Calculated properties

orthorhombic antipolar polymorph of ZrO₂ with Pbca symmetry, clamped to the polar phase's (111) plane at +3% biaxial strain, in its own lowest orientation by HSE06 on r²SCAN+rVV10 geometries (remark: not checked against measurements) -> energy relative to the polar o-phase (Pca2_1) film 17.6 meV per formula unit
gas-phase reaction Al(N(CH3)2)2(CH3) → Al(N(CH3)2)(CH3N)(CH3) + CH3 by a collision-limit estimate on CCSD(T)//PBE0-D3(BJ) with Lindemann falloff (remark: not checked against measurements) -> upper bound on the rate constant as log10(k/s⁻¹), 300 °C, 100 Pa N₂ -13.0
hydrogenated amorphous silicon, with 10% H (modelled as H12Si108), one H2O molecule, at one cell's bottleneck, centred 0.65 Å from the nearest atom of the undisturbed glass, closest contact H to H 1.57 Å by transition-state theory on r²SCAN+rVV10 (remark: not checked against measurements; a learned potential made the glass; for the intact gas, which may also react with the glass; what the saddle joins is unconfirmed; uncertain by an order of magnitude or more; a real film may be far more permeable) -> log₁₀[P/(mol m⁻¹ s⁻¹ Pa⁻¹)] (that cell, dilute gas, 200 °C) -30.7, log₁₀[P/(mol m⁻¹ s⁻¹ Pa⁻¹)] (that cell, dilute gas, 400 °C) -26.3
monoclinic ZnGaInO₄ (P2/m), defect pair of a N-for-O substitution and an O monovacancy, Ga and Zn ordered in rows, charge -1, on the O site with 2 Ga at 1.88 to 2.15 Å and 2 Zn at 1.97 Å and the O site with 2 Ga at 1.90 Å and 2 Zn at 1.99 to 2.34 Å, atom: O with 2 Ga at 1.85 to 2.29 Å and 2 Zn at 1.93 to 2.03 Å, 2.8 Å from the defect by r²SCAN ΔSCF (remark: such values missed their lab check) -> O 1s binding energy shift with respect to the corresponding site in the pristine bulk -0.88 eV, O 1s XPS chemical shift vs. the mean of all oxygen sites in the defect-free crystal -0.80 eV, initial-state component of the oxygen 1s XPS chemical shift, referenced to the same crystallographic site in the defect-free host -0.82 eV, final-state contribution to the O 1s core-level shift relative to the same site in the perfect crystal -0.06 eV
a-Si₃N₄ slab terminated by NH₂ (4.3 nm⁻²) and NH (4.3 nm⁻²), reaction RuCpEt(CO)2 → RuC9H10O2* (in which the surface's Si-N bond parts; RuCpEt(CO)2 = dicarbonyl(cyclopentadienyl)(ethyl)ruthenium), 1.16 nm² cell by r²SCAN+rVV10 (remark: this method missed its lab check on barriers; its edge-sharing tetrahedra may be unusually reactive; one patch of a glass that a learned potential made; the slab has a lower form) -> transition-state energy relative to the adsorbed state 1.17 eV, ΔETS (vs. separated reactants) 0.36 eV
pristine Ru(0001), reaction C4H10N* + H2O → BuNH2 + OH* at a full inhibitor layer of butylamine (bound by BuNH2 → C4H10N* + ½ H2; 2.5 per nm²), 1.57 nm² cell, gas at 10 Pa by transition-state theory on optB88-vdW//r²SCAN+rVV10 (remark: r2SCAN+rVV10 missed its lab check on layers' densities and losses; a higher saddle may lie on the way; the loss may only thin the layer) -> lg(r_net / s⁻¹) per site, competing pathways excluded, T = 150 °C -2.1, lg(r_net / s⁻¹) per site, competing pathways excluded, T = 250 °C -1.5, lg(r_net / s⁻¹) per site, competing pathways excluded, T = 350 °C -1.2, lg(r_net / s⁻¹) per site, competing pathways excluded, T = 450 °C -0.9
HBr adsorbed on bare monoclinic HfO2(001), coverage 0.95 per nm², reacted: split into Br (on Hf) and H (on O), 1 Br-H bond opened by ωB97M-V//r²SCAN+rVV10 (remark: not checked against measurements; the surface is metastable, as it has a lower form) -> reaction energy for chemisorption from the gas, with reaction at the surface (negative = exothermic) -3.13 eV
substitutional nitrogen impurity (N_O) in an amorphous oxide of In and Ga in the atomic ratio 2:1, at an O site originally bonded to In at 2.12 Å, In at 2.15 Å, In at 2.24 Å, In at 2.26 Å by HSE06 (relaxed in HSE06) (remark: a learned potential made the glass; not checked against measurements, and a related check on crystals missed; the RPA puts such levels lower in energy; one site in one model) -> Ec − ε(+1/-1) 0.39 eV